According to DFT (r2SCAN), La2RuIr3P4 (P-4m2) has a volume of 17 Å³/atom.
According to DFT (r2SCAN), NbPd₁₄Sb (P4/mmm, tetragonal) has an electrons per atom (filled shells, Nb 4d) of 3.8, a band centre from the Fermi level (filled shells, Nb 4d) of -3.32 eV, an electrons per atom (filled shells, Pd 4d) of 9.3, a band centre from the Fermi level (filled shells, Pd 4d) of -2.71 eV, an electrons per atom (filled shells, Sb 5s) of 1.5 and a band centre from the Fermi level (filled shells, Sb 5s) of -10.43 eV.